Computed values

* single-silanol-terminated (101) surface of α-cristobalite SiO$_2$ with a hydroxyl density of 4.9 nm⁻², etch step (*O)2SiCl2 + Cl2(g) → (*O)SiCl3 + *OCl (Cl2 breaking the Si-O back bond; once the site has reacted with 1 HCl), 1.63 nm² cell: transition-state theory on rev-vdW-DF2//r2SCAN+rVV10 (remark: r2SCAN+rVV10 missed its lab check on barriers; a lower path may exist) log10 reaction rate (s⁻¹ per free site, from gas, 1 Torr, 25 °C) -37.3, log10 reaction rate (s⁻¹ per free site, from gas, 1 Torr, 250 °C) -20.5, log10 reaction rate (s⁻¹ per free site, from gas, 1 Torr, 600 °C) -11.5, log10 of the forward rate constant (s⁻¹) at 25 °C, starting from the adsorbed reactant -32.7, log10 of the forward rate constant (s⁻¹) at 250 °C, starting from the adsorbed reactant -13.7, log10 of the forward rate constant (s⁻¹) at 600 °C, starting from the adsorbed reactant -3.7